Relaxed structures from a DFT study of C on As's site at the Al core of the 90° Shockley partial in AlAs (F-43m)

They can include metastable forms and reference structures, such as a clean host or a free molecule. Learned potentials proposed many of the starting structures, and made any amorphous part.

The defect in the dipole's cell (Al288As287C, charge +3), relaxed in r2SCAN:
576
Lattice="19.6482 -19.728 0.0167 22.0094 19.728 -0.0284 0 0 16.0645" pbc="T T T"
As 15.684 -13.556 0.009
Al 18.011 -12.736 0.009
As 10.989 -10.272 0.023
As 17.98 -10.271 0.009
Al 20.304 -9.454 0.007
As 20.343 -6.991 0.009
As 27.232 -6.999 0.006
Al 15.718 -6.168 0.003
Al 22.664 -6.164 0.005
Al 29.54 -6.21 0.026
Al 8.64 -6.112 0.014
As 15.848 -3.699 0.001
As 22.792 -3.7 0.002
As 29.606 -3.744 0.02
As 8.587 -3.619 0.008
Al 3.836 -2.872 0.009
Al 18.217 -2.882 0.001
As 3.534 -0.413 0.025
Al 8.104 0.526 0.029
Al 14.453 0.671 0.026
As 35.482 2.832 0.007
As 21.169 2.873 -0.006
Al 23.511 3.715 -0.006
As 30.649 6.113 0.038
As 16.714 6.18 0.006
As 23.628 6.173 -0.001
Al 19.029 6.988 -0.001
Al 25.963 6.99 0.004
Al 32.988 6.962 0.003
As 12.16 9.438 -0.002
As 19.056 9.441 0.006
As 26.006 9.46 -0.001
Al 14.462 10.225 0.031
Al 21.361 10.276 -0.004
Al 28.335 10.285 0.011
As 21.328 12.739 -0.009
As 28.325 12.766 -0.007
Al 16.725 13.484 -0.003
Al 23.637 13.565 -0.013
Al 30.633 3.63 0.099
As 14.435 12.667 0.076
Al 31.924 -3.018 0.232
As 32.48 -0.609 0.744
As 34.783 -0.617 1.746
As 12.248 -3.601 1.907
As 28.844 -0.473 1.944
Al 24.359 0.426 1.936
As 10.9 3.091 1.891
Al 6.552 3.786 1.938
Al 8.733 6.999 1.938
As 22.029 19.308 1.95
As 16.996 -16.841 2.006
Al 19.309 -16.013 2.007
As 19.185 -13.557 2.011
As 26.083 -13.512 1.983
Al 14.48 -12.765 2.02
Al 21.494 -12.736 2.008
As 14.476 -10.278 2.018
As 21.457 -10.278 2.011
As 28.35 -10.289 1.99
Al 16.814 -9.455 2.02
Al 23.763 -9.451 2.009
Al 30.656 -9.512 2.015
Al 9.824 -9.419 2.033
As 30.646 -7.083 2.019
As 16.855 -6.98 2.026
As 23.792 -6.994 2.011
As 9.838 -6.917 2.024
Al 19.198 -6.168 2.017
Al 26.101 -6.185 2.01
Al 12.186 -6.101 1.973
As 5.063 -3.661 2.021
As 19.327 -3.701 2.022
As 26.195 -3.723 2.004
Al 35.154 -3.049 2.016
Al 14.672 -2.875 1.984
Al 21.672 -2.867 2.007
Al 28.502 -2.932 2.019
Al 7.386 -2.789 2.043
As 15.101 -0.421 2.05
As 21.997 -0.414 1.987
Al 4.703 0.447 2.02
Al 17.474 0.428 2.014
Al 39.344 0.435 1.951
Al 11.042 0.726 1.975
As 4.293 2.884 1.973
As 17.695 2.878 1.988
As 24.677 2.875 1.991
Al 34.202 3.583 2.019
Al 20.033 3.707 1.995
Al 27.05 3.678 2.002
Al 13.231 3.785 2.038
As 27.133 6.147 2.008
As 34.151 6.08 2.002
As 13.282 6.217 2.005
As 20.159 6.161 2.007
Al 15.592 6.989 2.024
Al 22.478 6.998 2.006
Al 29.481 6.953 2.049
As 15.61 9.428 2.035
As 29.511 9.443 2.02
As 22.519 9.461 2.005
Al 17.908 10.252 2.016
Al 24.839 10.289 2.005
As 17.872 12.705 2.015
As 24.821 12.758 1.997
Al 20.162 13.547 1.999
Al 27.143 13.592 2.002
As 20.05 16.008 1.982
Al 22.337 16.85 1.975
Al 32.938 -6.304 2.125
As 7.131 -0.319 2.111
As 31.765 2.782 2.154
As 32.894 -3.869 2.267
Al 31.077 0.412 2.477
As 11.816 -0.451 3.913
As 38.133 -0.421 3.902
Al 27.692 0.414 3.899
Al 35.748 0.419 3.878
As 20.474 -16.849 4.007
Al 22.772 -16.017 4.005
As 15.684 -13.562 4.023
As 22.645 -13.566 4.014
Al 18.012 -12.741 4.019
Al 24.936 -12.733 4.011
As 10.99 -10.282 4.034
As 17.984 -10.277 4.023
As 24.894 -10.288 4.015
Al 20.307 -9.459 4.021
Al 27.197 -9.498 4.004
Al 13.315 -9.414 4.022
As 27.191 -7.06 4.014
As 20.344 -6.996 4.022
As 13.336 -6.917 4.013
Al 29.503 -6.335 4.026
Al 22.663 -6.169 4.019
Al 15.694 -6.13 4.029
Al 8.674 -6.045 4.037
As 29.492 -3.918 4.009
As 36.292 -3.77 4.045
As 22.783 -3.707 4.015
As 15.788 -3.649 4.039
As 8.695 -3.517 4.038
Al 3.804 -2.871 4.013
Al 18.179 -2.863 4.023
Al 25.104 -2.884 4.01
Al 11.153 -2.847 3.981
As 3.483 -0.415 3.966
As 25.384 -0.426 3.979
Al 1.147 0.427 3.969
Al 20.874 0.424 4.011
As 28.202 2.838 4.033
As 14.322 2.896 4.016
As 21.168 2.874 4.002
As 35.464 2.861 4.005
As 7.57 3.036 3.998
Al 16.631 3.713 4.026
Al 23.513 3.707 3.998
Al 37.808 3.703 3.982
Al 9.834 3.882 4.005
As 16.718 6.16 4.028
As 23.634 6.169 4.008
As 9.855 6.295 3.982
Al 12.165 7.035 4.017
Al 19.027 6.981 4.019
Al 25.968 6.993 4.012
Al 32.989 6.951 4.017
As 19.055 9.434 4.019
As 12.158 9.464 4.02
As 26.016 9.467 4.01
Al 21.359 10.271 4.014
Al 28.347 10.303 4.02
As 21.322 12.731 4.006
As 28.355 12.794 4.007
Al 16.728 13.502 4.031
Al 23.627 13.557 4.001
As 23.512 16.019 3.985
Al 18.888 16.852 3.979
As 18.501 -0.411 4.059
Al 14.086 0.463 4.104
Al 30.618 3.623 4.15
As 30.644 6.105 4.08
Al 14.471 10.218 4.051
As 14.454 12.65 4.092
Al 31.703 -3.043 4.27
Al 8.064 0.651 4.259
As 31.184 -0.624 4.804
Al 10.341 0.651 5.512
As 28.871 -0.62 5.778
As 34.817 -0.479 5.921
Al 39.309 0.423 5.921
As 22.017 19.316 5.941
As 16.979 -16.85 6.018
Al 19.302 -16.024 6.02
As 19.178 -13.566 6.028
As 26.067 -13.51 6.04
Al 14.515 -12.721 6.034
Al 21.49 -12.746 6.027
As 21.453 -10.288 6.029
As 28.341 -10.252 6.03
As 14.489 -10.244 6.032
Al 23.761 -9.465 6.027
Al 30.654 -9.491 6.047
Al 9.824 -9.425 6.042
Al 16.826 -9.44 6.029
As 16.862 -6.971 6.026
As 23.78 -7.012 6.028
As 9.838 -6.927 6.039
Al 19.202 -6.162 6.027
Al 26.092 -6.227 6.03
Al 12.181 -6.084 6.044
As 26.16 -3.772 6.024
As 5.005 -3.711 6.017
As 19.326 -3.699 6.024
Al 28.467 -3.041 6.007
Al 21.67 -2.867 6.021
Al 35.132 -2.943 6.035
Al 7.308 -2.827 6.023
As 6.75 -0.418 6.039
As 21.988 -0.414 6.02
Al 4.475 0.425 6.025
Al 24.324 0.438 6
As 4.225 2.88 6.017
As 17.731 2.867 6.033
As 24.65 2.885 6.018
As 10.97 2.982 5.97
Al 20.052 3.699 6.022
Al 27.014 3.699 6.017
Al 34.281 3.694 6.048
Al 6.479 3.781 6.027
Al 13.257 3.769 6.029
As 13.291 6.205 6.016
As 20.164 6.157 6.025
As 27.121 6.162 6.027
As 34.2 6.16 6.024
Al 8.708 7.045 6.006
Al 15.598 6.99 6.041
Al 22.48 6.988 6.019
As 22.515 9.449 6.02
As 29.505 9.452 6.034
Al 17.913 10.244 6.029
Al 24.833 10.269 6.018
As 17.881 12.692 6.027
As 24.799 12.733 6.009
Al 20.163 13.553 6.012
Al 27.116 13.556 6.008
As 20.044 16.016 5.992
Al 22.331 16.855 5.988
As 30.646 -7.056 6.054
Al 32.948 -6.293 6.111
As 12.238 -3.588 6.066
Al 14.65 -2.805 6.074
Al 17.359 0.427 6.087
Al 29.467 6.972 6.064
As 15.612 9.43 6.057
As 32.914 -3.854 6.197
As 14.969 -0.353 6.213
As 31.946 2.834 6.172
Al 32.599 0.455 6.486
As 10.194 -0.386 7.773
As 25.544 -0.42 7.944
Al 27.932 0.42 7.911
Al 35.973 0.397 7.883
As 20.455 -16.852 8.039
Al 22.751 -16.015 8.045
As 15.686 -13.558 8.042
As 22.643 -13.56 8.042
Al 18.013 -12.737 8.039
Al 24.93 -12.703 8.044
As 17.983 -10.272 8.037
As 24.907 -10.257 8.043
Al 20.306 -9.455 8.036
Al 13.318 -9.422 8.046
As 20.343 -6.991 8.035
As 27.235 -7.009 8.046
As 13.354 -6.932 8.043
Al 15.712 -6.151 8.04
Al 22.664 -6.164 8.034
Al 8.606 -6.148 8.043
As 36.285 -3.793 8.024
As 8.521 -3.681 8.033
As 15.833 -3.687 8.041
As 22.791 -3.699 8.028
Al 3.8 -2.885 8.028
Al 18.201 -2.872 8.04
Al 25.116 -2.868 8.022
Al 10.828 -2.777 7.971
As 3.415 -0.434 8.046
As 18.534 -0.424 8.048
As 38.285 -0.431 7.968
Al 1.083 0.419 8.021
Al 7.906 0.438 7.99
Al 20.87 0.425 8.023
As 35.484 2.831 8.039
As 7.64 2.894 7.996
As 21.165 2.874 8.04
As 28.233 2.859 8.002
As 14.389 3.017 8.04
Al 23.506 3.711 8.031
Al 37.811 3.707 8.013
Al 9.879 3.815 8.006
Al 16.676 3.768 8.043
As 9.858 6.24 7.999
As 16.748 6.203 8.047
As 23.624 6.168 8.033
Al 12.164 7.013 8.025
Al 19.048 7.006 8.036
Al 25.957 6.98 8.037
Al 32.988 6.963 8.035
As 12.158 9.443 8.028
As 25.995 9.445 8.032
As 19.065 9.454 8.04
Al 21.366 10.279 8.029
Al 28.323 10.263 8.042
As 21.321 12.738 8.023
As 28.297 12.733 8.023
Al 16.727 13.488 8.03
Al 23.626 13.556 8.017
As 23.506 16.016 8.002
Al 18.892 16.831 8.006
As 10.989 -10.272 8.054
Al 27.218 -9.464 8.052
Al 29.542 -6.214 8.058
As 29.608 -3.747 8.052
Al 30.632 3.629 8.129
As 30.649 6.112 8.069
Al 14.462 10.232 8.065
As 14.435 12.674 8.109
Al 31.926 -3.019 8.264
Al 13.931 0.63 8.306
As 32.484 -0.61 8.776
Al 11.604 0.729 9.438
As 34.787 -0.618 9.779
As 16.99 -16.844 10.043
Al 19.301 -16.014 10.046
As 19.181 -13.558 10.047
As 26.085 -13.538 10.041
Al 21.489 -12.735 10.047
As 14.476 -10.28 10.05
As 21.455 -10.277 10.045
Al 16.816 -9.459 10.047
Al 30.653 -9.516 10.05
Al 23.761 -9.449 10.048
As 16.86 -6.988 10.049
As 23.791 -6.992 10.043
As 9.843 -6.914 10.048
Al 19.2 -6.172 10.045
Al 26.1 -6.183 10.043
Al 12.175 -6.027 10.019
As 5.009 -3.705 10.048
As 19.334 -3.708 10.045
As 26.195 -3.721 10.034
As 12.221 -3.497 9.961
Al 21.676 -2.866 10.035
Al 28.503 -2.932 10.049
Al 14.681 -2.825 10.032
As 28.844 -0.473 9.972
As 6.911 -0.429 10.042
As 22.019 -0.415 10.009
Al 4.543 0.428 10.032
Al 24.372 0.426 9.962
Al 39.336 0.432 10.001
As 4.276 2.879 10.038
As 24.681 2.876 10.025
As 10.949 3.017 10.046
Al 27.053 3.679 10.034
Al 6.549 3.754 10.002
Al 13.223 3.841 10.008
As 27.135 6.148 10.041
As 34.15 6.08 10.034
As 20.163 6.159 10.046
Al 8.74 6.976 10.038
Al 15.603 7.008 10.05
Al 22.477 6.993 10.042
As 22.513 9.453 10.04
Al 17.912 10.26 10.049
Al 24.831 10.274 10.039
As 17.872 12.711 10.049
As 24.8 12.738 10.029
Al 20.162 13.548 10.034
Al 27.118 13.557 10.031
As 20.045 16.008 10.018
Al 22.33 16.847 10.012
As 22.018 19.305 10.017
Al 14.48 -12.766 10.051
As 28.35 -10.307 10.056
Al 9.828 -9.415 10.064
As 30.644 -7.086 10.053
Al 35.155 -3.05 10.05
Al 7.332 -2.883 10.067
As 15.182 -0.419 10.125
Al 17.486 0.423 10.082
As 17.711 2.875 10.07
Al 34.202 3.582 10.05
Al 20.036 3.704 10.054
As 13.293 6.264 10.051
Al 29.483 6.954 10.081
As 15.615 9.444 10.068
As 29.513 9.443 10.052
Al 32.936 -6.306 10.16
As 31.764 2.782 10.185
As 32.894 -3.87 10.301
Al 31.077 0.412 10.506
As 38.128 -0.424 11.948
As 11.454 -0.206 11.885
Al 27.697 0.416 11.93
Al 35.744 0.417 11.916
Al 27.193 -9.493 12.048
Al 13.313 -9.41 12.048
As 13.338 -6.908 12.031
Al 22.662 -6.166 12.049
As 29.491 -3.918 12.041
As 22.786 -3.705 12.044
As 8.698 -3.535 12.048
Al 25.106 -2.879 12.039
Al 11.119 -2.699 12.03
As 25.391 -0.422 12.01
Al 1.148 0.424 12.039
Al 20.933 0.422 12.047
Al 13.933 0.483 12.011
Al 7.605 0.658 12.043
As 21.186 2.874 12.049
As 35.46 2.859 12.039
Al 23.525 3.709 12.038
Al 37.803 3.7 12.016
As 9.882 6.154 12.049
As 23.639 6.171 12.045
Al 19.014 6.973 12.05
Al 25.972 6.993 12.046
Al 32.99 6.953 12.05
As 26.017 9.466 12.044
Al 21.353 10.266 12.048
As 21.318 12.727 12.041
As 28.354 12.792 12.036
Al 23.624 13.551 12.036
As 23.508 16.014 12.023
Al 18.887 16.849 12.017
As 20.465 -16.853 12.051
Al 22.758 -16.017 12.051
As 15.681 -13.566 12.054
As 22.641 -13.567 12.054
Al 18.008 -12.742 12.053
Al 24.934 -12.739 12.054
As 10.99 -10.279 12.067
As 17.982 -10.28 12.053
As 24.891 -10.292 12.052
Al 20.304 -9.459 12.052
As 27.188 -7.055 12.051
As 20.345 -6.997 12.051
Al 29.502 -6.336 12.059
Al 8.677 -6.058 12.056
Al 15.705 -6.149 12.055
As 36.29 -3.773 12.081
As 15.813 -3.68 12.053
Al 3.801 -2.888 12.052
Al 18.2 -2.876 12.051
As 3.495 -0.427 12.064
As 18.592 -0.432 12.073
As 28.206 2.839 12.065
As 14.208 2.921 12.062
As 7.732 3.03 12.052
Al 16.551 3.702 12.062
As 16.703 6.149 12.056
As 30.645 6.108 12.114
Al 12.146 7.036 12.06
As 19.049 9.427 12.053
As 12.148 9.464 12.057
Al 14.465 10.212 12.083
Al 28.348 10.301 12.052
As 14.45 12.645 12.127
Al 16.725 13.498 12.066
Al 30.62 3.624 12.182
Al 31.702 -3.043 12.303
Al 10.11 3.707 12.299
As 31.183 -0.624 12.835
As 28.871 -0.619 13.812
Al 11.023 1.162 13.888
As 12.254 -3.571 14.05
Al 28.466 -3.04 14.039
Al 7.362 -2.876 14.036
As 34.81 -0.481 13.955
As 15.027 -0.408 14.037
Al 17.441 0.424 14.045
Al 24.345 0.439 14.04
Al 39.311 0.423 13.965
As 4.261 2.875 14.041
C 10.987 3.083 13.994
Al 12.878 3.718 13.981
Al 20.04 3.701 14.05
As 13.254 6.151 14.045
Al 8.745 7.024 14.027
As 24.812 12.743 14.043
Al 20.159 13.547 14.047
Al 27.132 13.566 14.042
As 20.047 16.012 14.028
Al 22.335 16.852 14.029
As 22.024 19.312 14.002
As 16.975 -16.85 14.053
Al 19.295 -16.023 14.058
As 19.173 -13.566 14.063
As 26.095 -13.531 14.061
Al 14.514 -12.725 14.063
Al 21.483 -12.743 14.062
As 14.491 -10.251 14.053
As 21.448 -10.286 14.062
As 28.345 -10.268 14.058
Al 23.753 -9.459 14.056
Al 30.651 -9.49 14.084
Al 9.828 -9.42 14.076
Al 16.828 -9.449 14.061
As 30.643 -7.056 14.09
As 16.87 -6.983 14.056
As 23.776 -7.006 14.059
As 9.843 -6.917 14.068
Al 32.946 -6.295 14.145
Al 19.208 -6.171 14.06
Al 26.086 -6.215 14.06
Al 12.186 -6.083 14.056
As 26.157 -3.764 14.056
As 5.034 -3.693 14.054
As 19.34 -3.709 14.056
Al 14.678 -2.869 14.079
Al 21.682 -2.87 14.055
Al 35.129 -2.945 14.069
As 7.01 -0.413 14.106
As 22.017 -0.42 14.063
Al 4.601 0.433 14.07
As 17.702 2.869 14.051
As 24.664 2.886 14.053
Al 27.024 3.702 14.052
Al 34.279 3.694 14.082
Al 6.519 3.752 14.06
As 20.159 6.157 14.055
As 27.126 6.166 14.061
As 34.198 6.16 14.057
Al 15.561 6.953 14.059
Al 22.479 6.99 14.051
Al 29.471 6.977 14.098
As 15.595 9.401 14.088
As 22.517 9.452 14.053
As 29.509 9.46 14.068
Al 17.898 10.227 14.06
Al 24.837 10.276 14.051
As 17.876 12.68 14.061
As 32.911 -3.856 14.23
As 31.944 2.834 14.205
Al 32.595 0.455 14.518
Al 10.065 3.735 15.655
As 10.588 -0.273 15.878
Al 27.935 0.42 15.948
Al 35.967 0.398 15.914
As 13.362 -6.953 16.049
Al 10.932 -2.799 15.996
As 25.548 -0.419 15.988
As 38.274 -0.435 15.999
Al 1.154 0.424 16.046
Al 20.878 0.424 16.05
As 7.761 2.947 16.003
As 28.236 2.859 16.037
As 14.22 3.035 15.993
Al 16.601 3.748 16.041
Al 37.808 3.709 16.046
As 9.885 6.168 16.001
Al 12.156 7.011 16.04
As 23.533 16.03 16.036
Al 18.89 16.829 16.039
As 20.468 -16.853 16.062
Al 22.761 -16.017 16.067
As 22.648 -13.562 16.064
Al 24.934 -12.701 16.051
As 24.906 -10.255 16.062
Al 27.213 -9.451 16.063
Al 13.323 -9.438 16.068
As 36.284 -3.796 16.056
Al 25.116 -2.867 16.059
As 18.533 -0.429 16.058
